Q: What does DD-RSH-CAM give for substitutional Rh on the Hf site in ordered Hf0.5Zr0.5O2 (Cmmm, orthorhombic)?
A: The emission width at 300 K (electron capture at charge 0) is 0.68 eV.

Task: estimate the harmonic transition-state theory on RPBE//rev-vdW-DF2 result for the reaction Ru(chd)(CO)3* + O* → Ru(cyclo[CH2CHCHCHCHCH])(CO)3* + OH* on Ru(10-11) (chd: 1,3-cyclohexadiene) (remark: an adsorbate's ring lies on the surface, and has nearly left its metal; a lower path, on which other bonds change too, may exist).
Answer: log10 of the backward rate constant in s⁻¹ (300 °C, per site at unit coverages) -3.1

Q: What does r2SCAN give for the Au interstitial in cubic boron nitride (remark: the guest may have taken a host atom's site; may be far off, from a poor partition)?
A: The Bader charge of the Au atom (defect charge +2) is 0.70 e, the Bader charge of the Au atom (defect charge +1) is 0.55 e and the Bader charge of the Au atom (defect charge -1) is 0.35 e.

Q: What does harmonic transition-state theory on optB88-vdW//rev-vdW-DF2 give for the reaction Rh(EtCp)(cod)* → Rh(cod)* + (EtCp)* on Rh(100) (cod: 1,5-cyclooctadiene) (remark: the same calculation in rev-vdW-DF2 missed its lab check on barriers; an adsorbed state has a lower form, perhaps behind a barrier; only an estimate, as no saddle converged)?
A: The log10 of the forward rate constant in s⁻¹ (200 °C) is 9.1, the log10 of the forward rate constant in s⁻¹ (300 °C) is 9.6 and the log10 of the forward rate constant in s⁻¹ (400 °C) is 10.0.

Q: What does r2SCAN-D4/SMD//B3LYP-D4 with 12 explicit outer waters give for the reaction of [CrO2(OH)2] with C6H8O7 in water to give [CrO2(C6H7O7)(OH)] and H2O (ligand, in any protonation state: citrate) (remark: not checked against measurements, and ωB97M-V/SMD's mean absolute error on binding constants is 2.5 log units; a species often fell apart among outer waters)?
A: The log10 of the equilibrium constant at 25 °C is -3.2.

Q: What does rev-vdW-DF2//r2SCAN+rVV10 give for the etch step CH3Cl(g) → CH3 (on 3 W) + Cl (on 3 W) (CH3Cl breaking its C-Cl bond) on WC(0001)-W termination, bare (cell area 0.88 nm²) (remark: not checked against measurements)?
A: The adsorption energy before reaction (negative if bound) is -0.67 eV, the reaction energy (from the separated reactants to the product) is -3.70 eV and the energy of the same dissociation (from the separated reactants to its lowest product found, which may be bonded otherwise than in the equation) is -3.84 eV.

Q: What does PBEsol + defect scattering theory give for a Nb vacancy paired with the O interstitial in niobium trialuminide (I4/mmm, tetragonal) (Strukturbericht D0_22) (remark: not checked against measurements; only the initial slope, as a whole at.% may add far less)?
A: The residual resistivity in the dilute limit (averaged over directions) is 90.0 μΩ cm per at.%.

Q: What does ωB97M(2) with measured sublimation enthalpies and rev-vdW-DF2's formation energy of the solid give for the overall deposition reaction Mo(C6H6)2(g) + 2 SiH3CH3(g) → MoSi2(s) + 2 C6H6(g) + C2H4(g) + 4 H2(g) (remark: the same calculation in ωB97M-V missed its lab check)?
A: The reaction enthalpy at 298 K is -1.26 eV.